First-principles data

formula	symmetry	system	method	remark	result
GaB3Sb4	P-43m	-	WC	doubtful: the k-mesh, or the interpolation on it, may be too coarse	Vickers hardness (empirical model) 7.785 GPa; aggregate compressional wave velocity V<sub>P</sub> 5.082 km s⁻¹; S-wave velocity of the polycrystalline material 2.920 km s⁻¹; Debye temperature from elastic wave velocities 354.4 K
ordered AlAs<sub>0.5</sub>Sb<sub>0.5</sub>	R3m	(11-20) facet, 10.6 Å thick film	GGA-PBE	-	theoretical smallest direct gap 1.037 eV
GeSiO4	C2221	(110) surface, 5.0 Å film	PW91	-	ionisation energy 8.25 eV
tetragonal SiS<sub>2</sub>	-	neutral V<sub>Si</sub>, 24-atom cell, Si-rich growth conditions	revTPSS	doubtful: it includes the strain energy of another functional's geometry	E<sub>form</sub> 4.72 eV
NaLiNb<sub>2</sub>O<sub>6</sub>	R3	Zn<sub>Na</sub>, sublattice concentration 1/4	GGA-PBE	doubtful	net spin magnetic moment per cell 0.332 Bohr magnetons; maximum local spin moment 0.071 Bohr magnetons
ordered Ta<sub>1.5</sub>Nb<sub>1.5</sub>Ga<sub>2</sub>	Amm2	Sn<sub>Ga</sub> (site 1 of 3), 12.5% Sn-doped	GGA-PBE	-	electronic DOS in a window of about ±0.4 eV centered on the Fermi energy 0.402 states/eV per atom
GeCr2SiSe6	-	sheet	DFT-LDA	-	net magnetic moment μ 0.60 μB per atom
ordered AlAs<sub>0.5</sub>P<sub>0.5</sub>	P3m1	(11-20) facet, 7.8 Å thick film	HSE06@PBE	-	theoretical smallest direct gap 2.443 eV
Fe<sub>4</sub>Co	I4/m	(110) facet, 9.0 Å thick film	MEAM (force field)	-	surface energy γ 2.44 J m-2
ordered W<sub>0.5</sub>Mo<sub>0.5</sub>Si<sub>2</sub>	Cmmm	neutral V<sub>Mo</sub>, pure-element reservoirs, 36-atom supercell	r²SCAN	doubtful: it includes the strain energy of another functional's geometry	E<sub>form</sub> 3.85 eV
LaB<sub>6</sub>	Pm-3m	neutral C<sub>i</sub>, 28-site supercell	GGA-PBEsol	-	electronic DOS in a window of about ±0.4 eV centered on the Fermi energy 0.121 states/eV per atom
CaGeSi	R3m	(11-20) facet, 5.9 Å thick film	r²SCAN	-	electronic DOS in a window of about ±0.2 eV centered on the Fermi energy 0.742 states/eV per atom
TiVSi<sub>4</sub>	F222	(110) facet, 4.0 Å thick film	WC	-	vacuum work function 3.79 eV
ordered Ge<sub>1.5</sub>Si<sub>1.5</sub>N<sub>4</sub>	Pm	neutral V<sub>Si</sub> (site 3 of 3), pure-element reservoirs, 28-atom supercell	PET-OMat-S+D3(BJ) (machine-learned potential)	-	E<sub>form</sub> 11.41 eV
CdZnO2	P3m1	(11-20) surface, 10.1 Å film	GGA-PBEsol	-	⟨d<sub>NN</sub>⟩ 1.980 Å; slab thickness between the outermost nuclei 8.877 Å; minimum distance between any two atoms 1.860 Å
CdHgSSe	P3m1	(11-20) surface, 4.2 Å film	revPBE	-	electron affinity (EA) 3.41 eV